First-principles data

Within BEEF-vdW, Mn₂FeB₂(101) surface in P4/mbm, no. 127 (film thickness 5.1 Å) is found to have a work function of 4.5 eV.
Within OFR2, Au₅Cu in P4/mmm, no. 123 is found to have an average DOS within approximately ±0.2 eV of the Fermi level of 0.272 states/eV per atom.
Within mBEEF, Cu_Ag in chalcopyrite AgGaSe₂ (on 1 of 10 sublattice sites) (remark: doubtful: it includes the strain energy of another functional's geometry) is found to have a ΔE_sub of 0.1 eV.
V_Sn⁰ in Zr₂Sn in I4/mcm, no. 140 (24-atom host supercell, Zr-rich regime) was studied in HSE06 (remark: doubtful: it includes the strain energy of another functional's geometry), where its ΔEf equals 1.6 eV.
Within PBEsol, V_Co⁰ in CoNi₃Ge₄ in Pm, no. 6 (32-atom supercell) is found to have an average DOS within approximately ±0.4 eV of the Fermi level of 0.343 states/eV per atom.
Ti₂ZrMoC₄ in R3m, no. 160 was studied in v2-sregTM, where its average DOS within approximately ±0.4 eV of the Fermi level equals 0.284 states/eV per atom.
F_O in η-carbide-type Ti₃Cu₃O (on 1 of 4 sublattice sites) was studied in r2SCAN, where its unit-cell parameter a equals 11.19 Å, its average distance from the impurity site to the 6 nearest atoms equals 2.207 Å and its change in cell volume per atom equals 0.959 %.
Within HSE06, the (110) surface of Cu2CdGeSe4 in Pmn21 (10.4 Å film) is found to have an ionization energy of 5.5 eV.
Within r²SCAN+rVV10, Pt_Ti in Ti₃Sn in Pm3̄m, no. 221 (on 1 of 24 sublattice sites) is found to have an average DOS within approximately ±0.4 eV of the Fermi level of 1.345 states/eV per atom.
Within HISS, Ru₂CoAl₂(001) surface in I4/mmm, no. 139 (film thickness 21.1 Å) (remark: doubtful: it includes the strain energy of another functional's geometry) is found to have a surface formation energy of 1.3 J m-2.
Within LDA, ordered Cd₀.₂Zn₀.₈S(100) surface in Imm2, no. 44 (film thickness 5.8 Å) is found to have an ionization energy of 6.2 eV.
A (110) film of ScAuZnAl (about 9 Å thick) was studied in HSE06, where its average DOS within approximately ±0.2 eV of the Fermi level equals 0.332 states/eV per atom.